DFT results

amorphous InZnO_x (In/Zn = 1/2), Zn atom (bonded to 4 O; 2.46 Å from the defect) at interstitial H (charge +1; as a hydroxyl; nearest metals Zn at 2.5 Å, Zn at 2.5 Å, Zn at 2.7 Å, Zn at 2.7 Å and In at 2.8 Å) by r²SCAN (remark: not checked against measurements; a learned potential made the glass; without the cell's charged background, about 0.2 eV higher per unit of positive charge; with the core hole its sign may differ) → initial-state Zn 1s binding-energy shift (relative to its element's mean in the defect-free film) 0.28 eV, initial-state Zn 1s binding-energy shift (relative to the same atom without the defect) 0.24 eV
amorphous GaZnO_x (Ga/Zn = 1/5), Zn atom (bonded to 4 O; 3.46 Å from the defect) at an O vacancy (charge 0; the missing O was bonded to 1 Ga and 3 Zn; nearest metals Zn at 1.4 Å, Zn at 1.8 Å, Zn at 1.9 Å, Ga at 3.0 Å and Zn at 3.4 Å) by r²SCAN (remark: not checked against measurements; a learned potential made the glass; includes a lasting rearrangement of the glass; with the core hole its sign may differ) → initial-state Zn 1s binding-energy shift (relative to its element's mean in the defect-free film) -0.05 eV, initial-state Zn 1s binding-energy shift (relative to the same atom without the defect) -0.09 eV
amorphous GaZnO_x (Ga/Zn = 1/2), Zn atom (with a share of the trapped electrons; neighbours O at 1.93, 2.04 and 2.05 Å; nearest metal Zn at 2.48 Å; 4.13 Å from the defect) at interstitial H (charge -1; as a hydroxyl; nearest metals Zn at 2.3 Å, Zn at 2.4 Å, Zn at 2.6 Å, Zn at 2.7 Å and Ga at 3.0 Å) by r²SCAN (remark: not checked against measurements; a learned potential made the glass; metals trap two of the electrons, and in HSE06 such forms are almost never as stable as charge +1; includes a lasting rearrangement of the glass; without the cell's charged background, about 0.2 eV higher per unit of positive charge; with the core hole its sign may differ) → initial-state Zn 1s binding-energy shift (relative to its element's mean in the defect-free film) 0.25 eV, initial-state Zn 1s binding-energy shift (relative to the same atom without the defect) 0.80 eV
amorphous InZnO_x (In/Zn = 1/3), Zn atom (bonded to 4 O; 2.43 Å from the defect) at interstitial H (charge -1; as a hydroxyl; nearest metals Zn at 2.4 Å, Zn at 2.7 Å, Zn at 2.7 Å, In at 2.8 Å and In at 2.9 Å) by r²SCAN (remark: not checked against measurements; a learned potential made the glass; it may ionize in a larger cell; metals trap two of the electrons, and in HSE06 such forms are almost never as stable as charge +1; includes a lasting rearrangement of the glass; without the cell's charged background, about 0.2 eV higher per unit of positive charge; with the core hole its sign may differ) → initial-state Zn 1s binding-energy shift (relative to its element's mean in the defect-free film) 0.07 eV, initial-state Zn 1s binding-energy shift (relative to the same atom without the defect) 0.14 eV
amorphous InZnO_x (In/Zn = 1/5), Zn atom (bonded to 4 O; 3.71 Å from the defect) at interstitial H (charge -1; as a hydroxyl; nearest metals Zn at 2.5 Å, Zn at 2.5 Å, Zn at 2.6 Å, Zn at 2.7 Å and In at 2.9 Å) by r²SCAN (remark: not checked against measurements; a learned potential made the glass; it may ionize in a larger cell; metals trap two of the electrons, and in HSE06 such forms are almost never as stable as charge +1; includes a lasting rearrangement of the glass; without the cell's charged background, about 0.2 eV higher per unit of positive charge; with the core hole its sign may differ) → initial-state Zn 1s binding-energy shift (relative to its element's mean in the defect-free film) -0.04 eV, initial-state Zn 1s binding-energy shift (relative to the same atom without the defect) 0.00 eV
In-Ga-Zn oxide (amorphous, 5:1:6 metal atomic ratio), Zn atom (bonded to 4 O; 2.35 Å from the defect) at interstitial H (charge -1; as H on metal; nearest metals Zn at 1.6 Å, In at 2.0 Å, Zn at 2.4 Å, Zn at 2.6 Å and Zn at 3.2 Å) by r²SCAN (remark: not checked against measurements; a learned potential made the glass; usually not the lowest form at this charge; includes a lasting rearrangement of the glass; without the cell's charged background, about 0.2 eV higher per unit of positive charge; with the core hole its sign may differ) → initial-state Zn 1s binding-energy shift (relative to its element's mean in the defect-free film) -0.30 eV, initial-state Zn 1s binding-energy shift (relative to the same atom without the defect) -0.24 eV